First-principles data

Formula & Space group & Case & Functional & Remark & Result \\
\hline
CrPt₂In intermetallic & P4/mmm & - & optB88-vdW & - & largest spin moment on one atom 3.527 μB \\
Gd₂S₂Te & P-3m1 & lattice parameters set to Ac₂S₂Te values & DFT (r2SCAN) & - & largest spin moment on one atom 6.774 μB \\
magnesium vanadium oxide Mg₂VO₃ & Immm & - & vdW-DF-C09 & - & largest spin moment on one atom 2.379 μB \\
Fe₂Se₃O₁₂ & P2₁/c & - & hybrid DFT (HSE06) & not the ground state & largest spin moment on one atom 4.222 μB \\
VOF2 & Imm2 & spins up-up-down-down & r2SCAN+D3(BJ) & - & largest spin moment on one atom 1.061 μB \\
AgMn2SbTe4 & I-42m & - & DFT (r2SCAN) & not the ground state & largest spin moment on one atom 4.532 μB \\
magnesium manganese oxide Mg₃MnO₄ & Pmmm & under biaxial strain of +0.8% in the (010) plane & DFT (r2SCAN) & - & largest spin moment on one atom 4.286 μB; orbital moment of the most magnetic element 0.002 μB; energy relative to the unstrained cell 1.145 meV/atom; mean in-plane stress, positive in tension 2.315 GPa \\
NiGeO₃ & R-3 & lattice parameters set to NiTiO₃ values & DFT (PBEsol) & - & largest spin moment on one atom 1.534 μB \\
magnesium gadolinium iron oxide MgGd₂FeO₆ & C2/m & under an applied pressure of 6 GPa & hybrid DFT (HSE06) & - & largest spin moment on one atom 6.854 μB \\
sodium copper fluoride Na₂CuF₄ & P2₁/c & - & DFT (r2SCAN) & - & largest spin moment on one atom 0.758 μB \\
FeCaSb₂O₆ & R3 & lattice parameters set to CaFeBi₂O₆ values & hybrid DFT (HSE06) & - & largest spin moment on one atom 3.704 μB; median energy of the optical transitions 7.698 eV \\
sodium manganese bismuth oxide Na₃Mn₂BiO₆ & C2/m & under an applied pressure of 10 GPa & r2SCAN+rVV10 & - & largest spin moment on one atom 3.610 μB \\